Simulation summary

At the LAK on r2SCAN geometries level, Ge-doped GaAs (F-43m, 6.9×10²⁰ cm⁻³, 3.12% of As sites substituted) (neutral dopants arranged periodically, fixed undoped r2SCAN cell, without spin-orbit interaction) (remark: the same calculation in HSE06 missed its lab check) shows a calculated change in the band gap (undoped host with as many holes in jellium) of 0.000 eV, a rise of the absorption edge (undoped host with as many holes in jellium) of 0.414 eV, an optical effective mass (undoped host with as many holes in jellium) of 0.427 m_e and a unscreened plasma energy (undoped host with as many holes in jellium) of 1.49 eV. According to HSE06 on r2SCAN geometries, F-43m GaAs with [C_As] = 1.4×10²¹ cm⁻³ (6.25% of As sites) (neutral dopants arranged periodically, fixed undoped r2SCAN cell, without spin-orbit interaction) (remark: this method missed its lab check) has a calculated change in the band gap (undoped host with as many holes in jellium) of -0.024 eV, a rise of the absorption edge (undoped host with as many holes in jellium) of 0.633 eV, an optical effective mass (undoped host with as many holes in jellium) of 0.429 m_e and a unscreened plasma energy (undoped host with as many holes in jellium) of 2.10 eV. At the HSE06 on r2SCAN geometries level, P-doped SiGe (F-43m, 3.7×10²⁰ cm⁻³, 1.56% of Ge sites substituted) (ordered alloy phase, periodic dopants in the neutral charge state, undoped r2SCAN lattice vectors, spin-orbit effects omitted) (remark: this method missed its lab check) shows a calculated change in the band gap (undoped host with as many electrons in jellium) of -0.015 eV, an optical effective mass (undoped host with as many electrons in jellium) of 0.324 m_e and a unscreened plasma energy (undoped host with as many electrons in jellium) of 1.25 eV. According to TASK on r2SCAN geometries, 3C-SiC (F-43m) with Te on 6.25% of the Si sites (3.0×10²¹ cm⁻³) (periodic array of neutral dopants, at the undoped r2SCAN lattice, no spin-orbit coupling) (remark: the same calculation in HSE06 missed its lab check) has a calculated change in the band gap (undoped host with as many electrons in jellium) of -0.166 eV, an optical effective mass (undoped host with as many electrons in jellium) of 0.426 m_e and a unscreened plasma energy (undoped host with as many electrons in jellium) of 4.43 eV. According to DFT (r2SCAN), β-Ga₂O₃ (C2/m) with 4.17% Sn occupancy of the Ga sublattice (N_Sn = 1.6×10²¹ cm⁻³) (ordered neutral dopants, site CN = 6 (O neighbors), undoped-host lattice (r2SCAN), site sym. m, w/o SOC) (remark: the same calculation in HSE06 missed its lab check) has a calculated change in the band gap (undoped host with as many electrons in jellium) of -0.020 eV, a rise of the absorption edge (undoped host with as many electrons in jellium) of 1.356 eV, an optical effective mass (undoped host with as many electrons in jellium) of 0.483 m_e and a unscreened plasma energy (undoped host with as many electrons in jellium) of 2.13 eV. According to HSE06 on r2SCAN+rVV10 geometries, 2H-WS2 (P63/mmc) with As on 1.56% of the S sites (5.7×10²⁰ cm⁻³) (bulk layered crystal, periodic array of neutral dopants, at the undoped r2SCAN+rVV10 lattice, no spin-orbit coupling) (remark: this method missed its lab check) has a calculated change in the band gap (undoped host with as many holes in jellium) of -0.045 eV, an optical effective mass (undoped host with as many holes in jellium) of 0.694 m_e and a unscreened plasma energy (undoped host with as many holes in jellium) of 1.07 eV. According to LAK on r2SCAN geometries, Al-doped SiGe (F-43m, 2.2×10²⁰ cm⁻³, 0.926% of Ge sites substituted) (ordered alloy phase, periodic dopants in the neutral charge state, undoped r2SCAN lattice vectors, spin-orbit effects omitted) (remark: the same calculation in HSE06 missed its lab check) has a calculated change in the band gap (undoped host with as many holes in jellium) of 0.004 eV, an optical effective mass (undoped host with as many holes in jellium) of 0.305 m_e and a unscreened plasma energy (undoped host with as many holes in jellium) of 0.991 eV. At the DFT (r2SCAN) level, 4H-SiC (P63mc) with As on 6.25% of the Si sites (3.0×10²¹ cm⁻³) (periodic array of neutral dopants, site beside 4 C (quasi-cubic), at the undoped r2SCAN lattice, site symmetry 3m, no spin-orbit coupling) (remark: the same calculation in HSE06 missed its lab check; another form is close in energy, and other methods may prefer it) shows a calculated change in the band gap (undoped host with as many electrons in jellium) of -0.027 eV, an optical effective mass (undoped host with as many electrons in jellium) of 0.508 m_e and a unscreened plasma energy (undoped host with as many electrons in jellium) of 2.87 eV. According to LAK on r2SCAN geometries, Se-doped GaN (P63mc, 2.08% of N sites substituted, 9.2×10²⁰ cm⁻³) (neutral dopants arranged periodically, fixed undoped r2SCAN cell, without spin-orbit interaction) (remark: the same calculation in HSE06 missed its lab check) has a calculated change in the band gap (undoped host with as many electrons in jellium) of -0.016 eV, a rise of the absorption edge (undoped host with as many electrons in jellium) of 1.277 eV, an optical effective mass (undoped host with as many electrons in jellium) of 0.419 m_e and a unscreened plasma energy (undoped host with as many electrons in jellium) of 1.74 eV. At the LAK on r2SCAN geometries level, 0.463 at.% Bi-substituted Si (Fd-3m, impurity density 2.3×10²⁰ cm⁻³) (neutral dopants arranged periodically, fixed undoped r2SCAN cell, without spin-orbit interaction) (remark: the same calculation in HSE06 missed its lab check) shows a calculated change in the band gap (undoped host with as many electrons in jellium) of -0.001 eV, an optical effective mass (undoped host with as many electrons in jellium) of 0.317 m_e and a unscreened plasma energy (undoped host with as many electrons in jellium) of 0.999 eV. At the LAK on r2SCAN geometries level, 1.85 at.% Bi-substituted Ge (Fd-3m, impurity density 8.1×10²⁰ cm⁻³) (periodic charge-neutral doping, pristine r2SCAN lattice constants, SOC not included, using the L-valley conduction band edge) (remark: the same calculation in HSE06 missed its lab check) shows a calculated change in the band gap (undoped host with as many electrons in jellium) of -0.008 eV. According to TASK on r2SCAN geometries, InAs (F-43m) with S on 3.7% of the As sites (6.6×10²⁰ cm⁻³) (periodic array of neutral dopants, at the undoped r2SCAN+rVV10 lattice, no spin-orbit coupling) (remark: the same calculation in HSE06 missed its lab check) has a calculated change in the band gap (undoped host with as many electrons in jellium) of -0.023 eV. According to TASK on r2SCAN geometries, antimony-doped 3C-SiC (F-43m) with [Sb_Si] = 4.5×10²⁰ cm⁻³ (0.926% of that sublattice) (neutral dopants arranged periodically, fixed undoped r2SCAN cell, without spin-orbit interaction) (remark: the same calculation in HSE06 missed its lab check) has a calculated change in the band gap (undoped host with as many electrons in jellium) of -0.014 eV, an optical effective mass (undoped host with as many electrons in jellium) of 0.308 m_e and a unscreened plasma energy (undoped host with as many electrons in jellium) of 1.42 eV. At the DFT (r2SCAN) level, 4H-SiC (P63mc) doped with antimony to 1.3×10²¹ cm⁻³ (2.78% of the silicon sites) (ordered neutral k-site dopants, 4 C neighbors, undoped-host lattice (r2SCAN), site sym. 3m, w/o SOC) (remark: the same calculation in HSE06 missed its lab check; another form is close in energy, and other methods may prefer it) shows a calculated change in the band gap (undoped host with as many electrons in jellium) of -0.012 eV, an optical effective mass (undoped host with as many electrons in jellium) of 0.443 m_e and a unscreened plasma energy (undoped host with as many electrons in jellium) of 2.05 eV. At the DFT (r2SCAN) level, ZnO (space group P63mc) doped with 2.6×10²¹ cm⁻³ Br (6.25% of the O sublattice) (neutral dopants arranged periodically, fixed undoped r2SCAN cell, without spin-orbit interaction) (remark: the same calculation in HSE06 missed its lab check) shows a calculated change in the band gap (undoped host with as many electrons in jellium) of -0.057 eV, a rise of the absorption edge (undoped host with as many electrons in jellium) of 1.958 eV, an optical effective mass (undoped host with as many electrons in jellium) of 0.583 m_e and a unscreened plasma energy (undoped host with as many electrons in jellium) of 2.50 eV. According to DFT (r2SCAN), S-doped GaAs (F-43m, 8.1×10²⁰ cm⁻³, 3.7% of As sites substituted) (neutral dopants arranged periodically, fixed undoped r2SCAN cell, without spin-orbit interaction) (remark: the same calculation in HSE06 missed its lab check) has a calculated change in the band gap (undoped host with as many electrons in jellium) of -0.005 eV. According to LAK on r2SCAN geometries, SnO₂ (P42/mnm) at a substitutional F doping level of 8.6×10²⁰/cm³ (1.56% of O positions) (neutral dopants arranged periodically, fixed undoped r2SCAN cell, without spin-orbit interaction) (remark: the same calculation in HSE06 missed its lab check) has a calculated change in the band gap (undoped host with as many electrons in jellium) of -0.001 eV, a rise of the absorption edge (undoped host with as many electrons in jellium) of 1.239 eV, an optical effective mass (undoped host with as many electrons in jellium) of 0.381 m_e and a unscreened plasma energy (undoped host with as many electrons in jellium) of 1.77 eV. According to DFT (r2SCAN), B-doped SiGe (F-43m, 7.3×10²⁰ cm⁻³, 3.12% of Si sites substituted) (ordered alloy phase, periodic dopants in the neutral charge state, undoped r2SCAN lattice vectors, spin-orbit effects omitted) (remark: the same calculation in HSE06 missed its lab check) has a calculated change in the band gap (undoped host with as many holes in jellium) of 0.016 eV, an optical effective mass (undoped host with as many holes in jellium) of 0.318 m_e and a unscreened plasma energy (undoped host with as many holes in jellium) of 1.78 eV. At the LAK on r2SCAN geometries level, Sn-doped InAs (F-43m, 6.6×10²⁰ cm⁻³, 3.7% of In sites substituted) (non-SOC calculation, ordered array of charge-neutral dopants, undoped r2SCAN+rVV10 cell parameters) (remark: the same calculation in HSE06 missed its lab check) shows a calculated change in the band gap (undoped host with as many electrons in jellium) of -0.008 eV. At the HSE06 on r2SCAN geometries level, 1.56 at.% Sb-substituted Ge (Fd-3m, impurity density 6.8×10²⁰ cm⁻³) (periodic charge-neutral doping, pristine r2SCAN lattice constants, SOC not included, using the L-valley conduction band edge) (remark: this method missed its lab check; the band edge that is followed isn't the host's outermost in this method) shows a calculated change in the band gap (undoped host with as many electrons in jellium) of -0.028 eV. According to TASK on r2SCAN geometries, As-doped Si₃Ge (P-4m2, 1.56% of Ge sites substituted, 1.9×10²⁰ cm⁻³) (ordered alloy phase, periodic dopants in the neutral charge state, undoped r2SCAN lattice vectors, spin-orbit effects omitted) (remark: the same calculation in HSE06 missed its lab check) has a calculated change in the band gap (undoped host with as many electrons in jellium) of -0.008 eV. At the HSE06 on r2SCAN geometries level, B-doped SiGe (F-43m, 7.3×10²⁰ cm⁻³, 3.12% of Ge sites substituted) (ordered alloy phase, periodic dopants in the neutral charge state, undoped r2SCAN lattice vectors, spin-orbit effects omitted) (remark: this method missed its lab check) shows a calculated change in the band gap (undoped host with as many holes in jellium) of -0.006 eV, an optical effective mass (undoped host with as many holes in jellium) of 0.321 m_e and a unscreened plasma energy (undoped host with as many holes in jellium) of 1.77 eV. At the HSE06 on r2SCAN geometries level, F-doped SnO₂ (P42/mnm, 3.12% of O sites substituted, 1.7×10²¹ cm⁻³) (neutral dopants arranged periodically, fixed undoped r2SCAN cell, without spin-orbit interaction) (remark: this method missed its lab check) shows a calculated change in the band gap (undoped host with as many electrons in jellium) of -0.156 eV, a rise of the absorption edge (undoped host with as many electrons in jellium) of 1.752 eV, an optical effective mass (undoped host with as many electrons in jellium) of 0.418 m_e and a unscreened plasma energy (undoped host with as many electrons in jellium) of 2.38 eV. According to TASK on r2SCAN geometries, InAs (F-43m) with Ge on 3.12% of the In sites (5.6×10²⁰ cm⁻³) (periodic array of neutral dopants, at the undoped r2SCAN+rVV10 lattice, no spin-orbit coupling) (remark: the same calculation in HSE06 missed its lab check) has a calculated change in the band gap (undoped host with as many electrons in jellium) of -0.020 eV. At the TASK on r2SCAN geometries level, R3m InGaZnO₄ with 11.1% of the In atoms replaced by Sn (1.4×10²¹ cm⁻³) (crystalline, separate Ga and Zn layers, periodic dopants (q = 0), undoped r2SCAN cell, w/o SOC) (remark: the same calculation in HSE06 missed its lab check) shows a calculated change in the band gap (undoped host with as many electrons in jellium) of -0.034 eV, a rise of the absorption edge (undoped host with as many electrons in jellium) of 1.243 eV, an optical effective mass (undoped host with as many electrons in jellium) of 0.473 m_e and a unscreened plasma energy (undoped host with as many electrons in jellium) of 1.99 eV. According to LAK on r2SCAN geometries, Zr-doped ZnO (P63mc, 2.08% of Zn sites substituted, 8.8×10²⁰ cm⁻³) (neutral dopants arranged periodically, fixed undoped r2SCAN cell, without spin-orbit interaction) (remark: the same calculation in HSE06 missed its lab check) has a calculated change in the band gap (undoped host with as many electrons in jellium) of -0.015 eV, a rise of the absorption edge (undoped host with as many electrons in jellium) of 1.605 eV, an optical effective mass (undoped host with as many electrons in jellium) of 0.519 m_e and a unscreened plasma energy (undoped host with as many electrons in jellium) of 2.16 eV. At the TASK on r2SCAN geometries level, Si-doped InP (F-43m, 6.1×10²⁰ cm⁻³, 3.12% of In sites substituted) (non-SOC calculation, ordered array of charge-neutral dopants, undoped r2SCAN+rVV10 cell parameters) (remark: the same calculation in HSE06 missed its lab check) shows a calculated change in the band gap (undoped host with as many electrons in jellium) of -0.022 eV. According to TASK on r2SCAN geometries, In2O3 (Ia-3) with F on 4.17% of the O sites (1.9×10²¹ cm⁻³) (periodic array of neutral dopants, at the undoped r2SCAN lattice, no spin-orbit coupling) (remark: the same calculation in HSE06 missed its lab check) has a calculated change in the band gap (undoped host with as many electrons in jellium) of -0.098 eV, a rise of the absorption edge (undoped host with as many electrons in jellium) of 1.543 eV, an optical effective mass (undoped host with as many electrons in jellium) of 0.458 m_e and a unscreened plasma energy (undoped host with as many electrons in jellium) of 2.40 eV. At the LAK on r2SCAN geometries level, 1.56 at.% B-substituted Ge (Fd-3m, impurity density 6.8×10²⁰ cm⁻³) (periodic charge-neutral doping, pristine r2SCAN lattice constants, SOC not included, using the L-valley conduction band edge) (remark: the same calculation in HSE06 missed its lab check) shows a calculated change in the band gap (undoped host with as many holes in jellium) of 0.003 eV, a rise of the absorption edge (undoped host with as many holes in jellium) of 0.592 eV, an optical effective mass (undoped host with as many holes in jellium) of 0.297 m_e and a unscreened plasma energy (undoped host with as many holes in jellium) of 1.78 eV. At the TASK on r2SCAN geometries level, β-Ga₂O₃ (space group C2/m) doped with 6.3×10²⁰ cm⁻³ Si substituting for 1.67% of the Ga (charge-neutral periodic doping, site bonded to 4 oxygen atoms, cell fixed to the undoped r2SCAN lattice, no spin-orbit interaction) (remark: the same calculation in HSE06 missed its lab check) shows a calculated change in the band gap (undoped host with as many electrons in jellium) of -0.024 eV, a rise of the absorption edge (undoped host with as many electrons in jellium) of 0.761 eV, an optical effective mass (undoped host with as many electrons in jellium) of 0.405 m_e and a unscreened plasma energy (undoped host with as many electrons in jellium) of 1.47 eV. At the HSE06 on r2SCAN geometries level, Mg-doped GaAs (F-43m, 6.9×10²⁰ cm⁻³, 3.12% of Ga sites substituted) (neutral dopants arranged periodically, fixed undoped r2SCAN cell, without spin-orbit interaction) (remark: this method missed its lab check) shows a calculated change in the band gap (undoped host with as many holes in jellium) of -0.017 eV, a rise of the absorption edge (undoped host with as many holes in jellium) of 0.424 eV, an optical effective mass (undoped host with as many holes in jellium) of 0.401 m_e and a unscreened plasma energy (undoped host with as many holes in jellium) of 1.54 eV. According to LAK on r2SCAN geometries, R3m InGaZnO₄ with 25% of the Zn atoms replaced by Sc (3.1×10²¹ cm⁻³) (crystalline, separate Ga and Zn layers, periodic dopants (q = 0), undoped r2SCAN cell, w/o SOC) (remark: the same calculation in HSE06 missed its lab check) has a calculated change in the band gap (undoped host with as many electrons in jellium) of 0.034 eV, a rise of the absorption edge (undoped host with as many electrons in jellium) of 2.003 eV, an optical effective mass (undoped host with as many electrons in jellium) of 0.644 m_e and a unscreened plasma energy (undoped host with as many electrons in jellium) of 2.56 eV.